Relaxed structures from a DFT study of a Si vacancy near the interface of SiO2 on Si(111)

They can include metastable forms and reference structures, such as a clean host or a free molecule. Learned potentials proposed many of the starting structures, and made any amorphous part.

A periodic cell (H6O85Si181, charge +1, net moment 1 μB), relaxed in r2SCAN:
272
Lattice="11.5491 0 0 0 13.3358 0 -0.2515 0.7446 30.4363" pbc="T T T"
Si 9.517 3.612 0.545
Si 7.574 0.19 0.631
Si 11.408 0.269 0.69
Si 1.932 3.435 0.729
Si 0.007 6.878 0.716
Si 3.727 6.92 0.724
Si 9.565 10.239 0.674
Si 1.826 10.255 0.732
Si 5.579 10.309 0.711
Si 3.754 0.374 0.768
Si 5.645 3.582 0.809
Si 7.597 6.829 0.824
Si 7.62 2.449 1.383
Si 11.431 2.495 1.433
Si 7.566 9.142 1.35
Si 1.82 12.506 1.428
Si 1.871 5.702 1.48
Si 9.586 5.79 1.479
Si 3.719 9.129 1.545
Si 11.466 9.111 1.493
Si 5.644 12.507 1.503
Si 9.507 12.458 1.465
Si 5.635 5.802 1.563
Si 3.792 2.483 1.747
Si 7.612 2.458 3.781
Si 11.436 2.483 3.817
Si 9.552 5.788 3.838
Si 7.583 9.137 3.76
Si 11.439 9.119 3.85
Si 1.814 12.482 3.807
Si 9.511 12.469 3.826
Si 1.835 5.758 3.85
Si 5.652 5.805 3.902
Si 3.728 9.123 3.898
Si 5.655 12.481 3.859
Si 3.757 2.471 4.038
Si 9.52 1.359 4.617
Si 7.606 4.683 4.6
Si 5.679 8.036 4.648
Si 9.497 8.02 4.612
Si 7.586 11.349 4.604
Si 3.723 11.365 4.637
Si 11.44 11.358 4.606
Si 1.788 1.348 4.658
Si 5.708 1.351 4.671
Si 3.743 4.705 4.723
Si 11.451 4.683 4.658
Si 1.795 7.985 4.655
Si 1.793 1.345 7.018
Si 5.687 1.345 7.017
Si 9.514 1.362 6.989
Si 7.6 4.692 6.968
Si 11.437 4.688 7.014
Si 1.776 7.99 7.029
Si 5.675 8.028 7.012
Si 9.497 8.018 6.994
Si 7.594 11.348 6.973
Si 3.728 11.357 6.999
Si 11.433 11.357 6.97
Si 3.737 4.697 7.053
Si 3.737 0.246 7.792
Si 7.603 0.233 7.785
Si 11.417 0.232 7.797
Si 1.804 3.574 7.799
Si 5.683 3.579 7.765
Si 9.508 3.588 7.786
Si 3.736 6.923 7.795
Si 7.589 6.9 7.816
Si 1.794 10.23 7.763
Si 9.515 10.246 7.778
Si 5.667 10.256 7.778
Si 11.384 6.888 7.861
Si 1.804 3.58 10.147
Si 5.682 3.578 10.108
Si 9.506 3.595 10.149
Si 3.711 6.923 10.144
Si 1.785 10.221 10.115
Si 5.676 10.252 10.134
Si 9.52 10.254 10.146
Si 7.592 13.56 10.143
Si 7.579 6.905 10.2
Si 3.736 13.581 10.159
Si 11.417 13.571 10.158
Si 11.343 6.869 10.267
Si 3.756 2.499 10.899
Si 7.604 2.47 10.91
Si 11.421 2.47 10.917
Si 1.796 5.803 10.939
Si 5.64 5.783 10.93
Si 3.735 9.15 10.89
Si 7.603 9.152 10.944
Si 1.799 12.439 10.903
Si 5.67 12.468 10.943
Si 11.418 9.12 10.976
Si 9.495 12.471 10.982
Si 9.392 5.73 11.164
Si 7.629 2.402 13.24
Si 3.782 2.541 13.241
Si 3.736 9.154 13.223
Si 1.804 12.427 13.247
Si -0.096 2.488 13.26
Si 1.807 5.838 13.283
Si 5.544 5.834 13.263
Si 11.417 9.128 13.34
Si 7.635 9.173 13.303
Si 5.688 12.467 13.3
Si 9.469 12.504 13.351
Si 9.335 5.68 13.661
Si 1.872 1.358 13.867
Si 5.689 1.397 14.019
Si 5.691 8.056 13.967
Si -0.08 4.69 14.102
Si 1.854 8.051 14.082
Si 3.755 11.359 14.06
Si 11.401 11.379 14.104
Si 9.563 1.417 14.163
Si 3.71 4.728 14.212
Si 9.494 8.002 14.19
Si 7.577 11.367 14.226
Si 7.928 4.838 15.781
Si 1.958 1.375 16.146
Si 5.772 1.463 16.337
Si 5.725 8.098 16.267
Si 0.103 4.747 16.423
Si 1.928 8.091 16.432
Si 3.772 11.403 16.406
Si 9.623 1.463 16.543
Si 11.395 11.409 16.456
Si 3.844 4.78 16.631
Si 9.555 8.019 16.55
Si 7.579 11.372 16.65
Si 5.975 3.757 16.898
Si 7.543 6.857 17.043
Si 1.799 10.335 17.131
Si 0.093 13.667 17.091
Si 3.848 13.657 17.053
Si 1.914 3.461 17.208
Si 9.674 3.771 17.165
Si 0.024 6.973 17.202
Si 7.636 13.691 17.209
Si 3.902 7.096 17.322
Si 5.589 10.204 17.303
Si 9.529 10.213 17.359
O 6.424 3.976 18.483
H 3.808 13.699 18.532
O 7.033 6.506 18.59
O 0.567 0.471 18.668
O 7.423 0.571 18.829
O 1.623 2.986 18.774
O 9.713 4.017 18.802
O 1.662 10.362 18.758
O 4.177 7.469 18.926
O 5.274 9.883 18.907
O 9.597 9.952 18.994
Si 6.672 5.211 19.528
Si 0.23 6.866 19.532
Si 1.239 1.629 19.586
H 1.28 5.882 19.884
Si 4.567 8.758 19.873
O 8.008 11.686 20.049
O 10.316 6.32 20.059
O 0.642 8.329 20.145
Si 9.568 4.875 20.186
Si 1.643 9.613 20.184
Si 8.046 13.292 20.178
O 2.551 1.036 20.31
O 7.978 4.978 20.439
Si 8.927 10.403 20.399
O 9.554 13.822 20.363
O 5.392 5.336 20.534
O 3.173 9.235 20.536
O 0.148 1.938 20.727
O 5.561 8.495 21.138
O 8.009 9.268 21.081
O 1.142 10.69 21.263
O 7.216 13.744 21.449
Si 10.658 0.928 21.453
O 10.178 4.159 21.476
O 10.067 10.776 21.455
O 4.786 1.357 21.559
Si 3.19 1.421 21.737
O -0.123 12.943 21.961
Si 6.723 9.18 22.066
Si -0.101 11.332 22.054
O 2.731 2.92 22.154
Si 5.225 5.495 22.158
Si 6.046 0.856 22.427
O 6.633 6.131 22.614
O 3.944 6.397 22.631
O 1.389 6.743 22.558
O 6.3 10.648 22.601
O 10.044 1.82 22.662
Si 10.46 3.388 22.859
O 5.175 4.085 22.949
O 2.671 13.741 22.892
H 0.616 7.151 22.955
O 0.45 3.5 23.25
O 6.63 2 23.385
O 5.574 12.985 23.361
Si 2.011 3.383 23.54
O 7.078 8.42 23.468
Si 2.594 6.312 23.561
O 0.002 10.868 23.581
Si 6.038 11.556 23.912
Si 6.992 6.89 23.986
Si 5.994 3.29 24.093
O 9.691 4.072 24.084
O 2.54 4.788 24.073
Si 2.266 0.688 24.447
O 8.395 6.346 24.613
O 2.321 2.282 24.681
O 0.745 13.578 24.697
O 7.212 4.077 24.771
O 4.82 11.032 24.827
O 2.403 7.153 24.95
O 7.341 11.712 24.872
H 9.857 13.04 24.873
Si 8.63 4.783 25.043
O 5.763 6.586 25.024
Si 0.72 10.574 24.987
O 2.3 10.871 24.962
O 4.982 2.9 25.291
O 0.586 9.003 25.279
O 3.304 13.239 25.405
Si 3.546 11.648 25.611
Si 11.096 13.035 25.646
Si 1.496 7.918 26.057
O 0.016 11.531 26.084
Si 7.551 11.96 26.462
O 9.074 4.65 26.593
Si 5.721 6.242 26.618
O 7.549 13.533 26.826
Si 5.058 3.237 26.875
O 0.375 7.11 26.939
O 8.953 11.28 26.905
O 10.911 13.96 26.947
O 5.789 4.68 27.018
O 7.034 7.004 27.133
O 2.495 8.582 27.149
O 3.761 11.414 27.2
O 4.36 6.771 27.278
O 6.374 11.265 27.298
O 5.877 2.079 27.636
O 3.605 3.294 27.56
O 8.434 2.434 27.82
O 10.902 3.146 27.797
O 10.645 9.349 27.788
Si 7.274 1.342 27.932
O 1.534 1.754 27.92
Si 9.392 3.717 27.881
Si -0.067 1.652 28.038
O 9.478 7.026 28.047
Si 10.921 7.757 28.048
Si 3.767 8.07 28.01
O 4.917 9.198 28.023
Si 5.024 10.809 28.016
Si 9.321 10.244 28.087
O 8.077 9.209 28.239
Si 7.978 7.597 28.267
Si 2.669 2.618 28.678
O 9.204 4.449 29.323
O 7.257 0.73 29.429
O 11.048 1.075 29.485
O 0.003 7.575 29.522
O 3.354 7.696 29.519
O 9.472 11.07 29.467
O 5.047 11.313 29.542
O 3.499 1.565 29.607
O 1.972 3.798 29.571
O 7.29 7.188 29.658
H 1.598 10.94 29.676
H 5.227 4.34 29.764

A periodic cell (H6O85Si181, net moment 2 μB), relaxed in r2SCAN:
272
Lattice="11.5491 0 0 0 13.3358 0 -0.2515 0.7446 30.4363" pbc="T T T"
Si 7.575 0.187 0.638
Si 9.515 3.611 0.553
Si 11.407 0.268 0.692
Si 1.929 3.435 0.732
Si 0.005 6.879 0.722
Si 3.726 6.921 0.731
Si 9.559 10.24 0.678
Si 1.823 10.252 0.734
Si 5.573 10.307 0.714
Si 3.752 0.372 0.771
Si 5.643 3.581 0.811
Si 7.594 6.831 0.834
Si 7.618 2.448 1.387
Si 11.429 2.494 1.439
Si 7.562 9.142 1.356
Si 1.818 12.504 1.431
Si 1.868 5.702 1.484
Si 9.584 5.789 1.485
Si 11.46 9.112 1.495
Si 5.641 12.505 1.505
Si 9.507 12.458 1.472
Si 5.631 5.801 1.57
Si 3.714 9.128 1.555
Si 3.789 2.481 1.748
Si 7.611 2.454 3.784
Si 11.436 2.482 3.824
Si 9.552 5.785 3.844
Si 7.581 9.131 3.764
Si 1.812 12.48 3.809
Si 9.51 12.467 3.831
Si 1.832 5.757 3.856
Si 5.65 5.803 3.907
Si 3.721 9.118 3.909
Si 11.434 9.118 3.851
Si 5.653 12.476 3.86
Si 3.756 2.469 4.038
Si 9.519 1.357 4.62
Si 7.605 4.68 4.602
Si 9.497 8.015 4.62
Si 7.585 11.341 4.601
Si 3.72 11.361 4.641
Si 11.438 11.355 4.61
Si 1.788 1.346 4.66
Si 5.707 1.347 4.672
Si 3.741 4.702 4.726
Si 11.45 4.682 4.667
Si 1.781 7.982 4.667
Si 5.675 8.033 4.654
Si 1.797 1.344 7.02
Si 5.691 1.341 7.016
Si 9.516 1.359 6.991
Si 7.601 4.689 6.968
Si 11.439 4.688 7.025
Si 1.756 7.983 7.043
Si 5.672 8.026 7.017
Si 9.501 8.01 7.004
Si 7.596 11.337 6.964
Si 3.727 11.353 7.002
Si 11.433 11.354 6.972
Si 3.739 4.697 7.054
Si 3.741 0.242 7.791
Si 7.607 0.215 7.766
Si 11.421 0.229 7.795
Si 1.809 3.572 7.801
Si 5.684 3.576 7.765
Si 9.509 3.588 7.787
Si 3.723 6.927 7.786
Si 7.591 6.896 7.815
Si 1.79 10.226 7.768
Si 9.517 10.239 7.779
Si 5.665 10.253 7.778
Si 11.366 6.872 7.911
Si 1.818 3.58 10.148
Si 5.7 3.582 10.106
Si 3.691 6.929 10.123
Si 1.782 10.215 10.12
Si 5.673 10.248 10.134
Si 9.525 10.244 10.147
Si 7.599 13.531 10.112
Si 9.496 3.582 10.15
Si 7.567 6.891 10.199
Si 3.746 13.58 10.157
Si 11.424 13.569 10.154
Si 11.3 6.831 10.351
Si 7.607 2.409 10.863
Si 3.772 2.5 10.89
Si 11.428 2.471 10.899
Si 1.794 5.798 10.947
Si 5.6 5.805 10.893
Si 3.73 9.15 10.886
Si 7.602 9.145 10.931
Si 1.805 12.44 10.898
Si 5.678 12.461 10.936
Si 11.414 9.105 10.983
Si 9.504 12.46 10.971
Si 9.305 5.673 11.265
Si -0.058 2.493 13.238
Si 7.716 2.546 13.193
Si 3.838 2.567 13.234
Si 5.77 5.828 13.229
Si 3.768 9.186 13.224
Si 1.843 12.457 13.242
Si 1.938 5.836 13.29
Si -0.099 9.142 13.346
Si 7.637 9.204 13.288
Si 5.727 12.531 13.297
Si 9.511 12.507 13.345
Si 7.937 4.887 13.585
Si 1.917 1.387 13.85
Si 5.703 8.07 13.935
Si 5.767 1.465 13.996
Si 3.792 11.395 14.039
Si 9.584 1.417 14.114
Si 0.081 4.67 14.067
Si 1.883 8.06 14.067
Si -0.11 11.394 14.088
Si 3.853 4.754 14.182
Si 9.502 8.101 14.17
Si 7.598 11.39 14.203
Si 7.857 4.792 16.009
Si 1.965 1.383 16.131
Si 5.73 8.091 16.249
Si 5.779 1.468 16.328
Si 0.069 4.753 16.386
Si 1.933 8.085 16.419
Si 3.781 11.402 16.388
Si 11.407 11.404 16.441
Si 9.637 1.459 16.508
Si 9.535 8.002 16.528
Si 3.849 4.773 16.615
Si 7.584 11.371 16.625
Si 5.937 3.728 17.006
Si 3.855 13.654 17.027
Si 7.517 6.853 17.093
Si 1.808 10.329 17.113
Si 0.099 13.665 17.068
Si 1.894 3.478 17.177
Si 9.671 3.747 17.188
Si 0.014 6.974 17.172
Si 7.647 13.69 17.182
Si 3.905 7.087 17.305
Si 5.593 10.197 17.282
Si 9.531 10.207 17.33
H 3.822 13.707 18.507
O 6.348 3.948 18.603
O 6.997 6.519 18.647
O 0.567 0.485 18.652
O 1.683 10.363 18.746
O 7.443 0.568 18.808
O 1.611 3.005 18.754
O 9.744 3.983 18.832
O 4.179 7.464 18.915
O 5.283 9.877 18.894
O 9.588 9.963 18.976
Si 0.226 6.866 19.499
Si 1.236 1.647 19.562
Si 6.651 5.217 19.578
H 1.278 5.887 19.859
Si 4.574 8.752 19.856
O 10.319 6.316 20.05
O 0.645 8.327 20.122
O 8.002 11.692 20.068
Si 9.574 4.871 20.191
Si 1.653 9.606 20.165
Si 8.05 13.3 20.163
O 2.553 1.066 20.295
Si 8.93 10.407 20.384
O 9.561 13.819 20.358
O 7.984 4.978 20.455
O 3.181 9.226 20.528
O 5.377 5.361 20.588
O 0.154 1.945 20.72
O 5.567 8.498 21.132
O 8.018 9.271 21.078
O 1.152 10.681 21.251
Si 10.668 0.929 21.441
O 10.077 10.774 21.438
O 7.216 13.779 21.426
O 10.183 4.177 21.497
O 4.783 1.383 21.559
Si 3.185 1.446 21.724
O -0.111 12.943 21.948
Si -0.091 11.33 22.033
Si 6.729 9.18 22.056
O 2.727 2.943 22.153
Si 5.218 5.51 22.202
Si 6.049 0.875 22.412
O 6.642 6.122 22.644
O 1.395 6.761 22.563
O 6.307 10.648 22.599
O 10.05 1.816 22.656
O 3.949 6.424 22.679
Si 10.458 3.385 22.864
H 0.603 7.149 22.942
O 2.67 13.761 22.879
O 5.154 4.1 22.995
O 0.445 3.492 23.27
O 5.587 12.995 23.34
O 6.632 2.014 23.38
Si 2.01 3.393 23.542
O 7.09 8.424 23.464
Si 2.585 6.328 23.579
O 0.01 10.872 23.566
Si 6.043 11.567 23.899
Si 7.004 6.901 24
Si 5.995 3.29 24.11
O 9.685 4.057 24.098
O 2.523 4.802 24.084
Si 2.271 0.701 24.435
O 8.404 6.349 24.629
O 2.336 2.293 24.68
O 0.749 13.595 24.691
O 7.21 4.081 24.79
O 4.822 11.045 24.814
O 7.339 11.724 24.869
H 9.858 13.057 24.864
O 5.77 6.607 25.037
O 2.392 7.163 24.969
Si 0.72 10.584 24.975
O 2.301 10.875 24.957
Si 8.632 4.782 25.053
O 4.997 2.876 25.313
O 0.578 9.017 25.285
O 3.306 13.244 25.392
Si 3.547 11.655 25.601
Si 11.098 13.05 25.636
Si 1.483 7.932 26.068
O 0.015 11.544 26.07
Si 7.545 11.97 26.46
O 9.078 4.654 26.603
Si 5.716 6.25 26.626
O 7.538 13.542 26.825
Si 5.059 3.237 26.891
O 0.362 7.121 26.943
O 8.947 11.289 26.905
O 10.911 13.968 26.941
O 5.778 4.687 27.021
O 7.03 7.004 27.146
O 2.483 8.592 27.163
O 3.761 11.423 27.19
O 4.351 6.779 27.278
O 6.369 11.272 27.295
O 3.603 3.293 27.566
O 5.881 2.093 27.668
O 8.441 2.432 27.821
O 10.905 3.149 27.803
O 10.636 9.359 27.792
Si 7.278 1.345 27.943
O 1.534 1.753 27.919
Si 9.395 3.718 27.889
Si -0.067 1.652 28.04
Si 3.76 8.077 28.015
O 4.912 9.204 28.012
Si 5.02 10.814 28.014
O 9.471 7.034 28.059
Si 10.913 7.767 28.057
Si 9.311 10.253 28.09
O 8.068 9.216 28.235
Si 7.971 7.604 28.277
Si 2.666 2.616 28.683
O 9.203 4.449 29.328
O 7.27 0.722 29.433
O 11.047 1.072 29.484
O 0.001 7.584 29.525
O 3.356 7.703 29.523
O 9.459 11.079 29.468
O 5.038 11.31 29.541
O 3.495 1.561 29.607
O 1.966 3.796 29.572
O 7.283 7.197 29.666
H 1.598 10.936 29.678
H 5.225 4.341 29.765

A periodic cell (H6O85Si181, charge -1, net moment 1 μB), relaxed in r2SCAN:
272
Lattice="11.5491 0 0 0 13.3358 0 -0.2515 0.7446 30.4363" pbc="T T T"
Si 7.562 0.186 0.638
Si 9.507 3.608 0.556
Si 11.399 0.267 0.696
Si 1.921 3.434 0.736
Si -0.003 6.876 0.717
Si 3.719 6.917 0.724
Si 9.554 10.237 0.677
Si 1.815 10.252 0.736
Si 5.57 10.305 0.715
Si 3.742 0.371 0.775
Si 5.634 3.576 0.815
Si 7.589 6.826 0.826
Si 7.61 2.444 1.394
Si 11.421 2.492 1.444
Si 7.556 9.138 1.357
Si 1.809 12.502 1.438
Si 1.86 5.701 1.485
Si 9.577 5.787 1.486
Si 3.709 9.125 1.549
Si 11.452 9.108 1.499
Si 5.631 12.503 1.511
Si 9.496 12.456 1.472
Si 5.624 5.799 1.567
Si 3.779 2.479 1.754
Si 7.6 2.454 3.792
Si 11.424 2.479 3.83
Si 9.54 5.785 3.847
Si 7.571 9.131 3.768
Si 1.801 12.478 3.818
Si 9.498 12.466 3.836
Si 1.822 5.756 3.858
Si 5.639 5.802 3.908
Si 3.716 9.117 3.904
Si 11.425 9.116 3.857
Si 5.643 12.476 3.867
Si 3.744 2.468 4.046
Si 9.507 1.356 4.632
Si 7.594 4.68 4.611
Si 9.484 8.016 4.626
Si 7.574 11.341 4.612
Si 3.711 11.358 4.647
Si 11.426 11.354 4.619
Si 1.776 1.344 4.67
Si 5.695 1.346 4.682
Si 3.729 4.703 4.733
Si 11.438 4.68 4.671
Si 1.78 7.984 4.665
Si 5.666 8.03 4.66
Si 1.782 1.343 7.03
Si 5.677 1.343 7.027
Si 9.499 1.362 7.004
Si 7.586 4.688 6.979
Si 11.422 4.685 7.029
Si 1.762 7.984 7.038
Si 5.663 8.02 7.026
Si 9.482 8.011 7.01
Si 7.582 11.344 6.98
Si 3.718 11.351 7.01
Si 11.42 11.355 6.984
Si 3.724 4.697 7.062
Si 3.727 0.241 7.8
Si 7.59 0.223 7.795
Si 11.404 0.232 7.811
Si 1.791 3.573 7.811
Si 5.667 3.576 7.777
Si 9.491 3.588 7.809
Si 3.718 6.921 7.81
Si 7.575 6.893 7.838
Si 1.781 10.225 7.774
Si 5.656 10.247 7.79
Si 9.501 10.241 7.792
Si 11.369 6.885 7.881
Si 5.681 3.587 10.117
Si 1.777 10.216 10.129
Si 5.665 10.243 10.148
Si 7.578 13.573 10.148
Si 1.794 3.579 10.16
Si 9.469 3.588 10.175
Si 3.713 6.908 10.155
Si 7.551 6.881 10.225
Si 9.505 10.252 10.163
Si 3.729 13.581 10.167
Si 11.402 13.576 10.173
Si 11.32 6.856 10.293
Si 3.751 2.501 10.9
Si 7.572 2.451 10.948
Si 11.401 2.481 10.926
Si 1.784 5.804 10.946
Si 3.721 9.139 10.897
Si 1.787 12.44 10.904
Si 5.662 12.459 10.942
Si 5.607 5.777 10.983
Si 7.592 9.135 10.955
Si 11.405 9.115 10.98
Si 9.475 12.472 10.985
Si 9.366 5.72 11.209
Si 3.778 2.538 13.245
Si 3.771 9.134 13.235
Si 11.419 2.495 13.274
Si 7.56 2.697 13.277
Si 5.797 5.629 13.323
Si 1.831 5.824 13.294
Si 7.61 9.145 13.319
Si 11.419 9.134 13.347
Si 1.803 12.433 13.25
Si 5.682 12.488 13.303
Si 9.456 12.538 13.359
Si 9.326 5.669 13.733
Si 1.85 1.369 13.847
Si 5.687 7.936 13.917
Si 5.725 1.422 13.964
Si 3.756 11.351 14.036
Si 9.457 1.477 14.104
Si -0.077 4.708 14.1
Si 3.76 4.75 14.148
Si 1.859 8.05 14.06
Si 11.385 11.391 14.081
Si 9.496 8.003 14.185
Si 7.568 11.357 14.196
Si 7.978 4.881 15.826
Si 1.966 1.392 16.128
Si 5.743 8.093 16.226
Si 5.785 1.489 16.293
Si 0.12 4.746 16.424
Si 1.943 8.096 16.413
Si 3.784 11.415 16.387
Si 11.409 11.431 16.436
Si 9.623 1.492 16.496
Si 9.56 8.05 16.549
Si 3.874 4.781 16.579
Si 7.583 11.388 16.621
Si 6.014 3.785 16.858
Si 3.865 13.676 17.018
Si 7.557 6.881 17.06
Si 1.809 10.343 17.106
Si 0.088 13.695 17.056
Si 1.946 3.481 17.189
Si 9.686 3.786 17.181
Si 0.029 6.983 17.178
Si 7.642 13.712 17.173
Si 3.921 7.09 17.288
Si 5.599 10.199 17.262
Si 9.541 10.245 17.335
O 6.44 4.002 18.464
H 3.817 13.716 18.499
O 7.034 6.555 18.621
O 0.543 0.499 18.651
O 1.666 10.366 18.743
O 7.435 0.571 18.808
O 1.659 2.996 18.767
O 9.769 3.986 18.837
O 4.18 7.461 18.909
O 5.294 9.873 18.881
O 9.604 10.002 18.985
Si 6.687 5.228 19.507
Si 0.243 6.869 19.498
Si 1.239 1.645 19.557
Si 4.58 8.752 19.836
H 1.297 5.89 19.856
O 10.343 6.317 20.068
O 0.659 8.325 20.142
O 7.996 11.704 20.095
Si 9.586 4.875 20.185
Si 1.659 9.61 20.159
Si 8.048 13.312 20.16
O 2.536 1.031 20.306
O 7.993 4.985 20.425
Si 8.933 10.422 20.389
O 9.56 13.828 20.361
O 5.406 5.33 20.531
O 3.192 9.24 20.516
O 0.16 1.957 20.72
O 5.571 8.49 21.118
O 8.026 9.274 21.074
O 1.158 10.681 21.255
Si 10.676 0.936 21.433
O 7.222 13.801 21.428
O 10.164 4.18 21.51
O 10.075 10.781 21.455
O 4.775 1.369 21.559
Si 3.177 1.424 21.723
O -0.101 12.948 21.939
Si 6.732 9.169 22.041
Si -0.084 11.335 22.029
Si 5.235 5.487 22.144
O 2.722 2.922 22.154
Si 6.043 0.864 22.409
O 1.409 6.725 22.542
O 6.646 6.108 22.617
O 3.962 6.395 22.637
O 6.305 10.629 22.601
O 10.07 1.813 22.662
Si 10.462 3.385 22.866
O 5.171 4.08 22.945
H 0.614 7.112 22.913
O 2.672 13.745 22.891
O 0.449 3.519 23.27
O 5.581 12.973 23.324
O 6.61 1.987 23.406
O 7.09 8.406 23.448
Si 2.012 3.387 23.54
Si 2.606 6.308 23.554
O 0.017 10.886 23.567
Si 6.042 11.553 23.894
Si 7.001 6.881 23.976
Si 5.981 3.288 24.094
O 9.688 4.035 24.114
O 2.554 4.787 24.079
Si 2.269 0.693 24.441
O 8.4 6.332 24.613
O 2.321 2.285 24.682
O 0.749 13.582 24.701
O 7.202 4.071 24.777
O 4.825 11.04 24.819
O 2.399 7.156 24.942
O 7.339 11.719 24.866
H 9.858 13.046 24.869
Si 8.624 4.768 25.048
O 5.771 6.588 25.02
Si 0.724 10.582 24.971
O 2.305 10.875 24.961
O 4.966 2.912 25.296
O 0.587 9.011 25.268
O 3.308 13.244 25.4
Si 3.551 11.654 25.605
Si 11.097 13.037 25.642
Si 1.492 7.923 26.046
O 0.015 11.531 26.074
Si 7.545 11.961 26.457
O 9.056 4.647 26.604
Si 5.721 6.246 26.613
O 7.537 13.532 26.827
Si 5.049 3.244 26.879
O 0.369 7.118 26.93
O 8.948 11.282 26.901
O 10.91 13.957 26.947
O 5.783 4.685 27.021
O 7.032 7.007 27.131
O 2.491 8.583 27.142
O 3.763 11.419 27.194
O 4.356 6.777 27.264
O 6.371 11.26 27.29
O 5.872 2.083 27.631
O 3.599 3.298 27.569
O 8.43 2.425 27.825
O 10.893 3.143 27.793
O 10.639 9.353 27.783
Si 7.265 1.339 27.938
O 1.528 1.759 27.915
Si 9.382 3.712 27.889
Si -0.072 1.65 28.041
O 9.475 7.029 28.04
Si 10.918 7.762 28.046
Si 3.761 8.07 28.007
O 4.911 9.199 28.015
Si 5.022 10.809 28.016
Si 9.315 10.247 28.087
O 8.072 9.21 28.228
Si 7.974 7.597 28.267
Si 2.66 2.618 28.685
O 9.196 4.444 29.327
O 7.24 0.725 29.43
O 11.044 1.074 29.485
O -0.003 7.578 29.517
O 3.349 7.691 29.512
O 9.46 11.071 29.465
O 5.044 11.31 29.539
O 3.487 1.56 29.607
O 1.958 3.797 29.573
O 7.287 7.189 29.655
H 1.585 10.94 29.679
H 5.22 4.327 29.769
